| formula | system | theory | remark | result |
|---|---|---|---|---|
| bare a-InGaZnO4 surface | O atom (bonded to C, and to Zn of the surface) of intact adsorbed CoCp(CO)2, surface coverage 0.86 nm⁻² | r2SCAN ΔSCF on r2SCAN+rVV10 geometries | its lab check passed, but had no case like this; one small patch, and a learned potential made the glass; a bond of the surface opens | core-level O 1s binding energy (from the vacuum level of the adsorbate-free surface, calibrated to one measured line) 537.31 eV; core-level O 1s binding-energy shift (relative to the substrate's own line) 1.27 eV; initial-state part of the O 1s shift (relative to the substrate's own line) 0.69 eV; final-state (screening) part of the O 1s shift (relative to the substrate's own line) 0.58 eV |
| a-SiO2 slab with 4.1 surface OH per nm² | reaction O-H* + MoCl5 → O-MoCl4* + HCl at a full inhibitor layer of dichlorodimethylsilane (bound by SiMe2Cl2 + H* → SiC2H6Cl* + HCl; 2.8 per nm²), less one molecule per cell,, surface cell area 1.45 nm² | rev-vdW-DF2//r2SCAN+rVV10 | not checked against measurements; one patch of a glass that a learned potential made; the slab has a lower form | transition-state energy (relative to the separated reactants) 0.37 eV; activation barrier (from the adsorbed state) 0.95 eV; shift of the transition-state energy by the inhibitor (inhibited less uninhibited surface, each at its best site) 0.68 eV; reaction energy (from the separated reactants to the adsorbed products) -0.24 eV; reaction energy (from the separated reactants to the separated products) 0.02 eV |